| Formula | System | Functional | Remark | Result |
|---|---|---|---|---|
| fluorinated α-Al₂O₃(0001) with 15.3×10¹⁴ F/cm² | top Al atom (originally bonded to 3 O and 3 F) carrying 2 PEt3, surface area of 1.37 nm² per cell | r2SCAN+rVV10 | a state may be metastable | Bader charge of the Al atom 2.52 e; net Bader charge of all ligands 0.25 e; outward displacement Δz of the aluminum atom 1.82 Å; shortest Al-surface bond distance, d_min 1.72 Å; number of unbroken bonds between the Al atom and the surface 3 |
| α-AlF₃(01-12) with one extra AlF₃ formula unit | added Al atom (originally bonded to 5 F) carrying 3 tfac (the surface has 3 F fewer; tfac = trifluoroacetylacetonate), surface area of 1.92 nm² per cell | r2SCAN+rVV10 | a state may be metastable | Bader charge of the Al atom 2.64 e; net Bader charge of all ligands -2.57 e; outward displacement Δz of the aluminum atom 0.69 Å; shortest Al-surface bond distance, d_min 1.82 Å; number of unbroken bonds between the Al atom and the surface 2 |
| clean InP(110) | neutral Al atom on In's site, 1.47 nm² cell | r2SCAN+rVV10 | - | Bader charge of Al in the topmost layer 2.07 e; Bader partial charge on aluminum in the 2nd atomic layer 2.18 e; QTAIM charge of the Al atom in the third atomic layer 2.19 e; q(Al), Bader, 4th atomic layer 2.19 e; QTAIM charge of the Al atom in the sixth atomic layer 2.19 e |